Crystal & Space group & Case & Theory & Remark & Result \\
\hline
a-In-Ga-Zn-O (In:Ga:Zn = 3:2:1) containing an O_i defect & - & at a site where it rests at charge 0 as a peroxide ion, with O bonded to In at 2.35 Å, In at 2.38 Å, In at 2.44 Å, and O bonded to In at 2.13 Å, In at 2.17 Å, In at 2.43 Å, Fermi level at the conduction band minimum, against ½O2 & HSE06 hybrid DFT & a learned potential made the glass; not checked against measurements, and a related check on crystals missed; a single hole may be bound too weakly; one site in one model & energy required to form the defect in charge state -1 0.19 eV \\
zinc-blende GaP & F-43m & Ti migration by the vacancy mechanism, path: the lowest for long-range travel, on Ga's site, paired with a vacancy of Ga, charge -2 & r2SCAN meta-GGA & not checked against measurements & lowest eigenvalue of the saddle-point elastic dipole tensor relative to the orientation-averaged ground state (positive for lattice expansion) -4.1 eV; ΔP$_{2}$ (ΔP$_{1}$ ≤ ΔP$_{2}$ ≤ ΔP$_{3}$), principal values of the saddle-point elastic dipole minus the orientation-averaged ground-state dipole, positive = expansive -0.5 eV; max. principal value of the migration dipole tensor, transition state minus orientational average of the ground state (> 0 for expansion) 5.3 eV \\
3-layer stack of BN in Ab Ca Ab stacking & - & anion positions in capital letters, lowest atomic plane first & optB86b-vdW & not checked against measurements & atom-averaged electrostatic potential of layer 2 minus that of layer 1 (counting from the bottom) -113.6 mV; atom-averaged electrostatic potential of layer 3 minus that of layer 2 (counting from the bottom) 113.6 mV \\
w-AlN(0001) capacitor (Ag(111) electrodes, shorted, V = 0) & - & 8 cation planes thick, fcc Ag strained to fit the film, abrupt single-domain model, at the interface that the polarization points away from & r2SCAN+rVV10 & not checked against measurements; the electrode is strained by up to 5.3%; an electrode reconstructed & surface density of contacts between the film's N and the electrode's Ag 15.4 per nm²; d$_{min}$(N_film–Ag_electrode) 2.24 Å; average N(film)–Ag(electrode) contact distance 2.42 Å; surface density of contacts between the film's Al and the electrode's Ag 17.2 per nm²; d$_{min}$(Al_film–Ag_electrode) 2.81 Å; average Al(film)–Ag(electrode) contact distance 2.96 Å \\
the gas-phase reaction ZnMe(iBu) → ZnHMe + Me2C=CH2 & - & - & r2SCAN-D4//PBE0-D3(BJ) & not checked against measurements & reaction enthalpy at 298 K 88.7 kJ/mol \\
gaseous TaO2 & - & name: tantalum dioxide & ωB97X-D3(BJ) & - & zero-point energy correction 0.146 eV \\
silicon & - & Ca interstitial, charge +1, spin 1/2, about C3v symmetry, nucleus: Si with 4 Si at 2.35 to 2.36 Å, 5.98 Å from the atom with the most spin, mean of 3 alike & HSE06 hybrid DFT & probably depends on the cell's size; the isotropic part lacks core polarization & weakest principal silicon-29 hyperfine coupling -24.2 MHz; median-magnitude eigenvalue of A(²⁹Si) -24.4 MHz; ²⁹Si principal hyperfine coupling constant of largest magnitude -25.3 MHz \\
Ni/Si-terminated NiSi(111) with one Ni atom 4.0 Å below the surface replaced by Br & - & cell edges b₀ < a₀ < c₀ & RPBE on rescaled rev-vdW-DF2 geometries & the same calculation in rev-vdW-DF2 missed its lab check on pure metals; metastable, as a structure with a displaced host atom lies over 1 eV lower & substitution energy with Br referenced to HBr(g) − ½ H$_{2}$(g) and Ni to ferromagnetic bulk Ni 5.68 eV \\
Si-terminated TiSi(210) slab with Ti(CH$_{3}$NCH$_{2}$) adsorbed (bulk axes b < c < a) & - & - & rev-vdW-DF2 & this method missed its lab check & formation energy w.r.t. Ti(s) + CH$_{4}$(g) + NH$_{3}$(g) + H$_{2}$(g) 1.73 eV \\
amorphous organosilica (SiCOH) with a quarter of its siloxane linkages replaced by Si-CH$_{2}$-Si (represented by Si$_{32}$C$_{16}$O$_{48}$H$_{32}$) & - & one triplet O2 molecule, bottleneck of one supercell, Si7C1O6 ring, centered 2.02 Å from the nearest atom of the pristine host, shortest guest–host distance 2.19 Å for O···H & r2SCAN+rVV10 & not checked against measurements; the glass is a bond-switching model; the search can miss sites where the gas takes an electron or reacts & bottleneck energy of the easiest permeation path through the glass, relative to the permeant in vacuum 0.78 eV; energy barrier for diffusion along the easiest path through the glass (highest point minus lowest-energy site) 1.07 eV; ΔZPE (permeation barrier) 0.05 eV \\
an O vacancy near the interface of SiO2 on the polar faces of Al0.25Ga0.75N & - & 1.0 Å into the amorphous SiO2 from interface 1, the metal face, (0001), of Al0.25Ga0.75N against SiO2, total charge 0, reaction: the O vacancy + H2 → 2 H on its cations & RPBE & one path at one site in one model; the reactants have a lower arrangement; not checked against measurements & E$_{IS}$ relative to neutral site + H$_{2}$(g) 0.83 eV \\
cluster of 4 W atoms on the bare (010) surface of α-MoO$_{3}$ & - & without surface reaction & HSE06+D3(BJ)//r2SCAN+rVV10 & the same calculation in r2SCAN+rVV10 missed its lab check; an atom lies within the surface; a larger cell may hold a lower, longer shape; rests on an intact structure that is metastable against reacting with the surface; the program warned about an electronic state; the flat form isn't level & energy of the heaped or upright form less the flat-lying form -0.91 eV \\
elementary step CH$_{3}$N(CH$_{3}$)CH$_{2}$C(CH$_{3}$)(O)O* + * → CH$_{3}$N(CH$_{3}$)CH$_{2}$C(CH$_{3}$)O* + O* on Cu(111) & - & - & optB88-vdW//rev-vdW-DF2 & not checked against measurements & reaction energy E$_{rxn}$, non-interacting separate adsorbates 0.42 eV \\
(10-11) twin boundary in corundum Al2O3 & - & - & DFT (PBEsol) & not checked against measurements; a lower structure may exist & GBE (grain boundary energy) 1.186 J m⁻² \\
gas-phase reaction CaMe2 → CaMe + Me & - & - & a collision-limit estimate on ωB97M(2)//PBE0-D3(BJ) & not checked against measurements & upper-bound log10 k(p→∞) at 200 °C, with k in s⁻¹ -6.0; upper-bound log10 k(p→∞) at 300 °C, with k in s⁻¹ -2.1; upper-bound log10 k(p→∞) at 400 °C, with k in s⁻¹ 0.7 \\
an O vacancy in a stack of amorphous Al2O3 between W(110) electrodes with 6.2 more O per nm² & - & 1.3 Å from the electrode's outer plane at interface 1, at a site bonded to 1 Al + 3 W, 8.8×10¹³ per cm² & r2SCAN meta-GGA & one site in one model; includes a wider rearrangement of the stack; not checked against measurements & formation energy at the Fermi energy of the electrode, using the O$_{2}$ molecule as the chemical potential reference 4.29 eV; gettering energy of this site's O into interior interstitial sites of the electrode (negative = favorable) 4.66 eV; ΔE for O transfer from this site to the nearest interface (negative = exothermic) -0.13 eV \\
polar orthorhombic (Pca21) ZrO2 with Sc on 6.25% of the cation sites and Ta on 6.25% of the cation sites & - & stress-free, one quasi-random Zr28Sc2Ta2O64 cell, uniform polarization reversal with oxygen crossing the cation planes, through Pbcm & r2SCAN meta-GGA & not checked against measurements & barrier height for polarization switching 138.5 meV per formula unit; ΔE between final and initial polarization states, E$_{final}$ − E$_{initial}$, with dopants kept on their original sites 0.4 meV per formula unit; half the switched polarization along c 68.5 μC/cm2 \\
α-cristobalite SiO$_{2}$ (101) with silanol number α$_{OH}$ = 4.9 nm⁻² (single silanols) & - & surface Si atom (bonded to 3 O, and to Si of the adsorbate; 1.4 Å below the adsorbate-free surface's top heavy atom) beside reacted SiCl2 (turned into Cl2HOSi (with OH from the slab, on Si)), adsorbed at an areal density of 0.61/nm² & HSE06 ΔSCF on r2SCAN+rVV10 geometries & its lab check passed, but had no case like this; other products may be lower & E$_{B}$(Si 2p3/2) (adsorbate-free surface E$_{vac}$ = 0, calibrated to one experimental line) 107.98 eV; Si 2p3/2 core-level shift with respect to the substrate line -0.71 eV \\
4H-silicon carbide & - & Ba replacing Si, 4H, Si(k) site, q = -2 & PBEsol (partly with r2SCAN force constants) + T-matrix & not checked against measurements; the defect's scattering is probably a little low; a weak resonance can come from the cell's size; from a small supercell, whose images affect the defect strongly & ν$_{res}$ for phonon scattering 2.8 THz \\
NiCl2(10-14) & - & reaction Ni* + 2 Cl* + 2 PF3(g) → Ni vacancy + NiCl2(PF3)2(g) at a top Ni atom (originally bonded to 5 Cl), 1.44 nm² cell & RPBE//r2SCAN+rVV10 & not checked against measurements & overall ΔE per removed atom 0.32 eV \\
gaseous TeH & - & name: tellurium monohydride & ωB97X-D3(BJ) & - & zero-point energy correction 0.136 eV; harmonic frequency 2201 cm-1 \\
the gas-phase reaction ReCl2 → ReCl + Cl & - & - & ωB97M-V//PBE0-D3(BJ) & a ground state's spin is unsure & bond strength as the dissociation enthalpy at T = 298 K 440.1 kJ/mol; G(products) − G(reactants) at 298 K and 1 bar 403 kJ/mol; G(products) − G(reactants) at 500 K and 1 bar 376 kJ/mol; G(products) − G(reactants) at 700 K and 1 bar 348 kJ/mol \\
the aqueous equilibrium [Cu(NO3)(H2O)3] ⇌ [Cu(NO3)(OH)]⁻ + 2 H2O + H⁺ & - & ligand, in any protonation state: nitrate & PBE0-D3(BJ)/SMD//B3LYP-D4 with no outer waters and a literature proton hydration energy & the same calculation in ωB97M-V/SMD missed its lab check; the method's mean absolute error on like measurements is 4.1 log units & pK_a at 25 °C 7.4 \\
monoclinic (P21/c) ZrO2 with La on 6.25% of the cation sites and compensating vacancies on 1.56% of the O sites & - & clamped to the polar phase's (001) plane at +2% biaxial strain, in its own lowest orientation, one quasi-random Zr30La2O63 cell & DFT (PBEsol) & not checked against measurements & orientationally averaged static dielectric constant, clamped cell 21.5; static out-of-plane κ at fixed strain, long and twofold axes in the film plane 24.6; mean high-frequency relative permittivity 5.24; lowest principal static dielectric constant at constant strain 18.3; intermediate principal clamped static permittivity ε^S 21.7; largest principal static dielectric constant at fixed strain 24.6 \\